Computed values

tetragonal InBAs2 (space group P-4m2, #115), +4.5% biaxial strain parallel to (001) by DFT (LDA) (remark: without LO-TO splitting) -> top optical phonon 553 cm-1
monoclinic AlIn2P3 (space group Cc, #9) by DFT-PBEsol -> hole mass (harmonic mean over directions) 0.272 m_e